Calculated properties

C9H6N2O3 (space group P21/c, monoclinic); HSE06; theoretical minimum direct band gap 3.05 eV; bandgap calculated with spin–orbit coupling (SOC) 3.02 eV
Na3Cr2TiSe6 (space group C2/m, monoclinic); HSE06; theoretical minimum direct band gap 1.54 eV
Ti(AsO4)F (space group C2/c, monoclinic); HSE06; theoretical minimum direct band gap 4.76 eV; bandgap calculated with spin–orbit coupling (SOC) 4.56 eV
C6H6Br2O3 (space group C2/c); HSE06; theoretical minimum direct band gap 4.59 eV; bandgap calculated with spin–orbit coupling (SOC) 4.08 eV
Bi2MgMnSe4Br2 (space group C2/m); HSE06; theoretical minimum direct band gap 2.04 eV; bandgap calculated with spin–orbit coupling (SOC) 1.50 eV
double perovskite Gd2MgIrO6; HSE06; theoretical minimum direct band gap 1.40 eV
BiCr2TaO8 (space group Cmmm, orthorhombic); r²SCAN+U; theoretical minimum direct band gap 0.22 eV; bandgap calculated with spin–orbit coupling (SOC) 0.26 eV
CsNaAsH (space group P3m1); HSE06; theoretical minimum direct band gap 1.87 eV; bandgap calculated with spin–orbit coupling (SOC) 1.62 eV
Li2MoOF5 (space group Cm); HSE06; theoretical minimum direct band gap 3.41 eV
Rb4EuBr6 (space group R-3c, rhombohedral); HSE06; theoretical minimum direct band gap 3.07 eV
C12H8ClN3OS (space group P-1, triclinic); HSE06; theoretical minimum direct band gap 3.72 eV; bandgap calculated with spin–orbit coupling (SOC) 3.67 eV
ordered Cs1.5Na0.5US3 (space group C2/m, monoclinic); HSE06; theoretical minimum direct band gap 2.39 eV
KNaPdTe2 (space group Cmc21, orthorhombic); HSE06; theoretical minimum direct band gap 1.84 eV; bandgap calculated with spin–orbit coupling (SOC) 1.23 eV; theoretical lowest direct bandgap including spin-orbit interaction 1.73 eV
K2Ga2O(PO4)2 (space group P-1, triclinic); HSE06; theoretical minimum direct band gap 6.13 eV; bandgap calculated with spin–orbit coupling (SOC) 5.90 eV
RbKPaBr6 (space group P-31c, trigonal); r²SCAN+rVV10; theoretical minimum direct band gap 1.29 eV; bandgap calculated with spin–orbit coupling (SOC) 1.04 eV
Ga2SbTe4Cl7 (space group P21/c, monoclinic); HSE06; theoretical minimum direct band gap 1.91 eV; bandgap calculated with spin–orbit coupling (SOC) 1.71 eV; theoretical lowest direct bandgap including spin-orbit interaction 1.71 eV